Computed values

[r2SCAN+SOC] Ba2IrZnN (P4/mmm, #123), uniaxially strained by +2% along [110]: density of electronic states g(E) within roughly 0.2 eV on either side of the Fermi level = 0.444 states/eV per atom, elastic strain energy = 1.298 meV atom⁻¹, uniaxial stress (+ tensile, − compressive) = 0.823 GPa
[LAK] Co2HfSi2 (I4/mmm, #139), shear strain of +2.4% between the [100] and [001] directions: density of electronic states g(E) within roughly 0.2 eV on either side of the Fermi level = 0.387 states/eV per atom
[AM05] Ga3AlN3As (Cm, #8): density of electronic states g(E) within roughly 0.2 eV on either side of the Fermi level = 0.050 states/eV per atom
[r2SCAN+rVV10+SOC] TiV2C2 (R-3m, #166): density of electronic states g(E) within roughly 0.2 eV on either side of the Fermi level = 0.328 states/eV per atom
[vdW-DF-C09] NbRuIrCo (Pmmm, #47): density of electronic states g(E) within roughly 0.2 eV on either side of the Fermi level = 0.856 states/eV per atom, avg. Fermi velocity vF = 4.116 10⁵ m/s
[LDA] In4N3As (Pmm2): density of electronic states g(E) within roughly 0.2 eV on either side of the Fermi level = 0.108 states/eV per atom
[AM05+SOC] TaZrCrRu (P4mm, #99): density of electronic states g(E) within roughly 0.2 eV on either side of the Fermi level = 0.751 states/eV per atom, highest spin moment of any atom = 0.604 μ_B, max. abs. orbital moment on a single atom = 0.012 μ_B
[r²SCAN] LaY2TiO (P4/mmm, #123), in the LaY2ZrO lattice: density of electronic states g(E) within roughly 0.2 eV on either side of the Fermi level = 0.981 states/eV per atom, spin polarisation near the Fermi level = -13.46 %, highest spin moment of any atom = 1.672 μ_B